{"formula": "Zr (zirconium)", "sg": "P63/mmc", "case": "coherent twin interface on the (10-11) plane", "xc": "PBEsol on r2SCAN geometries", "remark": "not checked against measurements", "fault energy per unit area [mJ/m²]": 101}
{"formula": "amorphous SiO2 surface with an OH density of 4.1 nm⁻²", "case": "SiH2I2 adsorbed, lateral cell area 1.45 nm², under 10 Pa of gas", "xc": "transition-state theory on rev-vdW-DF2//r2SCAN+rVV10", "remark": "not checked against measurements; one patch of a glass that a learned potential made; the slab has a lower form", "log10(θ) at adsorption-desorption equilibrium for the intact molecule, 250 °C, reactions ignored": -7.1}
{"formula": "substrate-free ZrO2 film 5 cation layers thick, cut parallel to the (-111) plane of the monoclinic P21/c crystal", "case": "2 F in place of one O, substitution density 2 per 44 Å² on each surface", "xc": "r2SCAN+rVV10", "remark": "not checked against measurements", "surface energy (mean of both faces, relative to the crystal and free HF and H2O at 0 K) [J m⁻²]": -0.2, "E_form referenced to monoclinic P21/c bulk and free molecular HF and H2O at 0 K [meV per cation]": -46.9, "ΔE per O → 2 F exchange vs. the bare slab (HF in, H2O out, negative if favorable) [eV]": -2.122, "vacuum-level difference ΔE_vac between the two sides (absolute value) [eV]": 0.79, "ΔIP vs. bare film (bulk VBM reference, mean of both surfaces) [eV]": 1.48}
{"formula": "a shorted capacitor of polar (Pca21) Hf0.5Zr0.5O2 (001) between W(110) electrodes", "case": "8 cation planes thick, ordered alloy, bcc W strained to fit the film, abrupt single-domain model, polarization counted from cubic fluorite, with 1 O added for each outermost cation at its top interface, polarized toward the top interface, planes counted from the interface that the polarization points away from", "xc": "r2SCAN+rVV10", "remark": "not checked against measurements", "N(E_F) in cation plane 7 [per eV per cation]": 0.0029, "N(E_F) in cation plane 8 [per eV per cation]": 0.055}